formula  system  functional  remark  result
corundum (Al<sub>2</sub>O<sub>3</sub>)  Ir<sub>i</sub> defect, charge -2, spin 1/2, about C1 symmetry, nucleus: Al with 5 O at 1.80 to 2.20 Å, 2.29 Å from the atom with the most spin  hybrid DFT (HSE06)  a lower, rearranged state exists; the isotropic part lacks core polarization  aluminum-27 A-tensor principal value closest to zero 25.3 MHz; intermediate-magnitude principal value of the ²⁷Al hyperfine tensor 26.2 MHz; aluminum-27 A-tensor principal value with the largest magnitude 36.3 MHz
amorphous In-Ga-Zn oxide (In:Ga:Zn = 5:1:6)  In atom (neighbours O at 2.10, 2.15, 2.27, 2.29 and 2.38 Å; H at 2.02 Å; nearest metal In at 3.31 Å; 2.02 Å from the defect) at an O vacancy holding one H (charge 0; as H on metal; the missing O was bonded to 2 In and 2 Zn; nearest metals In at 1.6 Å, In at 2.1 Å, Zn at 2.3 Å, Zn at 3.1 Å and Zn at 3.5 Å)  HSE06 on r²SCAN geometries  a learned potential made the glass; it may ionize in a larger cell; this form is never the stable one in HSE06  s-orbital spin population in the atom's PAW sphere 0.002 electrons; spin-up minus spin-down p occupancy of the atom's PAW sphere 0.003 electrons; d contribution to the atomic spin moment inside the PAW sphere 0.002 electrons
elementary step Al(CH₃)₃Cl* + RuCl₃* → Al(CH₃)₂Cl* + Ru(CH₃)Cl₃* on Al/Ru-terminated RuAl(110)  -  RPBE//rev-vdW-DF2  this method puts whole depositions too far uphill  surface reaction energy ΔE, each adsorbate in its own cell -1.61 eV
Ga–O bond cleavage in Ga(OH)<sub>2</sub>(H<sub>2</sub>O)-OGa(OH)<sub>2</sub>(H<sub>2</sub>O) (a cluster model of Ga<sub>2</sub>O<sub>3</sub>) by H<sub>3</sub>PO<sub>4</sub> in aqueous solution  explicit solvation by 3 further H2O, 1 mol dm⁻³ etchant, mechanism in which the metal first coordinates the new ligand  B3LYP-D4/C-PCM  this method missed its lab check; the metal has fewer neighbors than in many solids, so may react far more easily than its film; the metal may hold too few waters; ωB97M-V's barriers on metals are below measured ones; forms with a further bridge, which can be much lower, were left out  Gibbs free energy increase at 25 °C between the two points that define the ωB97M-V barrier 16.8 kJ/mol